First-principles data

## SD-Li2PNO2, biaxial ε∥ = +3%, (010) plane
SevenNet-0 (machine-learned potential) results
strain energy: 9.469 meV per atom
⟨σ∥⟩ (tension positive): 4.937 GPa

## GaAlO3 in R32, +2% biaxial strain in the (0001) plane
MACE-MPA-0 (machine-learned potential) results
strain energy: 11.10 meV per atom
⟨σ∥⟩ (tension positive): 9.251 GPa

## Cd2SrAs2 in P-3m1, biaxial ε∥ = +1.2%, (0001) plane
DFT-PBEsol results
strain energy: 2.329 meV per atom
⟨σ∥⟩ (tension positive): 1.369 GPa

## Pb4AgO4Cl in P4/n, biaxial ε∥ = -1.5%, (001) plane
rev-vdW-DF2 results
strain energy: 2.192 meV per atom
⟨σ∥⟩ (tension positive): -0.927 GPa

## Ir3Ru4 in P3m1, uniaxially strained by -1.5% along [11-20]
DFT-PBEsol results
strain energy: 5.677 meV per atom
uniaxial stress (tension positive): -8.960 GPa

## HfTiSi4 in Amm2, -3.6% biaxial strain in the (010) plane, other dimensions held
MACE-MPA-0 (machine-learned potential) results
strain energy: 49.12 meV per atom
⟨σ∥⟩ (tension positive): -15.29 GPa

## Ta3Ge4Si2 in C222, uniaxially strained by +2% along [001]
DFT-PBEsol results
remark: doubtful
strain energy: 7.521 meV per atom

## SnPbGeTe4, 2D sheet, +1.6% in-plane biaxial strain
PET-OMat-S (machine-learned potential) results
strain energy: 2.189 meV per atom
mean in-plane stress (σxx + σyy)/2 (negative in compression): 0.902 N/m

## GeSi3O8 in C2, -1.2% uniaxial strain along [010]
rigid-ion Morse (force field) results
strain energy: 0.248 meV per atom
uniaxial stress (tension positive): -0.484 GPa

## VTiP2 in Imm2, biaxial ε∥ = +0.8%, (010) plane
SevenNet-0 (machine-learned potential) results
strain energy: 1.001 meV per atom
⟨σ∥⟩ (tension positive): 1.381 GPa

## GaInAsSb in Pmm2, +1.5% biaxial strain parallel to (010), zero out-of-plane strain
DFT-PBEsol results
strain energy: 4.643 meV per atom
⟨σ∥⟩ (tension positive): 1.763 GPa

## AlGaNP in Cm, biaxial ε∥ = -0.8%, (001) plane
MACE-MPA-0 (machine-learned potential) results
strain energy: 0.958 meV per atom
⟨σ∥⟩ (tension positive): -1.251 GPa